{"compound": "gas-phase C2F5COF fragmenting into CF3CF2CO and atomic fluorine", "system": "parent molecule: pentafluoropropionyl fluoride", "method": "PBE0-D3(BJ)//ωB97X-D3(BJ)", "remark": "not checked against measurements", "BDE(0 K) [eV]": 4.99}
{"compound": "gas-phase dissociation Si(nPr)F2 → Si(nPr)F + F", "method": "r2SCAN-D4//ωB97X-D3(BJ)", "remark": "not checked against measurements", "BDE(0 K) [eV]": 5.48}
{"compound": "gas-phase SnFBr3 fragmenting into SnFBr2 and atomic bromine", "method": "ωB97M-V//ωB97X-D3(BJ)", "remark": "not checked against measurements", "BDE(0 K) [eV]": 2.91}
{"compound": "gas-phase dissociation n-C3F7OCF=CF2 → n-C3F7 + CF2CFO", "system": "parent molecule: perfluoro(propyl vinyl ether)", "method": "B2GP-PLYP-D3(BJ)//ωB97X-D3(BJ)", "remark": "not checked against measurements", "BDE(0 K) [eV]": 2.04}
{"compound": "gas-phase CH3CF3 fragmenting into CH3CF2 and atomic fluorine", "system": "parent molecule: 1,1,1-trifluoroethane", "method": "CCSD(T)//ωB97X-D3(BJ)", "remark": "not checked against measurements", "BDE(0 K) [eV]": 5.45}
{"compound": "gas-phase atomization of GeH to Ge + H", "method": "B2GP-PLYP-D3(BJ)//ωB97X-D3(BJ)", "remark": "not checked against measurements; an atom's spin-orbit lowering may be too small", "BDE(0 K) [eV]": 2.74}
{"compound": "the gas-phase dissociation TeH(NEtMe) → TeH + NEtMe", "method": "PBE0-D3(BJ)//ωB97X-D3(BJ)", "remark": "not checked against measurements", "BDE(0 K) [eV]": 1.57}
{"compound": "vapor-phase IrCl(PF3)2 splitting into neutral IrCl(PF3) and PF3 fragments", "method": "B2GP-PLYP-D3(BJ)//ωB97X-D3(BJ)", "remark": "not checked against measurements; includes a large, rough spin-orbit shift", "BDE(0 K) [eV]": 2.91}